Computed values

low-cristobalite SiO2(101) (single-silanol coverage: 4.9 nm⁻²), band of the Hf-O stretch of OH bonded to Hf (mixed with the motion of the slab's own bonds; Hf-O stretch of O bonded to Hf and Si; 2 modes per cell) at the reacting site after the step O-HfI3* + H2O → O-HfI2(OH)* + HI (earlier: HfI4 binds at O-H and loses I as HI), 1.6 nm² supercell by rev-vdW-DF2 (remark: such values missed their lab check in r2SCAN+rVV10; the product may have lower forms; less sure, as it couples to atoms that were held) -> ω_harm (intensity-weighted mean) 574 cm-1